Computed values

Mo2Ni in I4/mcm / LDA (remark: doubtful: it includes the strain energy of another functional's geometry) / formation energy per atom 0.06 eV per atom
perovskite MgGeO3 in Pnma / LDA (remark: doubtful: it includes the strain energy of another functional's geometry) / formation energy per atom -2.42 eV per atom; vs observed: MgGeO3 (phase not stated): formation enthalpy = -1208.3 kJ/mol (298 K)
Mg6CdAl in P4/mmm / SevenNet-l3i5 (machine-learned potential) / formation energy per atom -0.03 eV per atom
Sn3As2Se6 in P-31m / SOGGA (remark: doubtful: it includes the strain energy of another functional's geometry) / formation energy per atom -0.21 eV per atom
ordered Rb0.5Na0.5ScS2 in P-6m2 / BLYP (remark: doubtful: it includes the strain energy of another functional's geometry) / formation energy per atom -1.91 eV per atom
SrRhO3 in P63/mmc / MACE-MPA-0 (machine-learned potential) / formation energy per atom -1.72 eV per atom
PtCo4Ni3 in Pmm2 / SevenNet-0 (machine-learned potential) / formation energy per atom 0.02 eV per atom
Ti5Cr in Cmmm / r2SCAN / formation energy per atom 0.08 eV per atom
Au2HgSiS2Se2 in Fmm2 / r2SCAN+D3(BJ) / formation energy per atom -0.21 eV per atom
CCl3F3Pb in C2/m / PET-MAD-S 1.6+D3(BJ) (machine-learned potential) / formation energy per atom -1.22 eV per atom
SrPtSb in P63/mmc / OFR2 / formation energy per atom -0.99 eV per atom
Pd9Ni2Au in P4/mmm / MACE-MPA-0 (machine-learned potential) / formation energy per atom 0.01 eV per atom